formula & space group & case & method & calculated electronic band gap [eV] & expt. \\
\hline
ordered Si$_{0.5}$Ge$_{0.5}$ & R$\bar{3}$m, no. 166 & - & PBE & 0.38 & Si0.5Ge0.5 (alloy, amorphous): optical gap = 1.45 eV (film, hydrogenated a-Si,Ge:H, about 50 at.% Ge, glow discharge, Tauc plot) \\
CuLi$_2$Sb & F$\bar{4}$3m, no. 216 & +1% biaxial strain in the (001) plane & revPBE & 0.39 & - \\
ordered HfI$_{1.5}$Br$_{1.5}$ & Pm, no. 6 & - & PBE+D3(BJ) & 0.00 & - \\
Pb$_2$SSeSn$_2$Te$_2$ & Pm, no. 6 & - & LAK & 0.64 & - \\
Cd2ZnTe3 & I-4m2 & - & rev-vdW-DF2 & 0.60 & - \\
Al2CTe & R3m & -3% uniaxial strain along [1-100], other dimensions held & PBE & 0.00 & - \\
CuFeHf$_2$O$_6$ & R3, no. 146 & - & HSE06 & 1.43 & - \\
beta-Li3N & P63/mmc & +1.5% biaxial strain in the (10-10) plane & GW (G0W0@PBE) & 2.20 & unstrained Li3N (P6/mmm): band gap = 2.2 eV (300 K) \\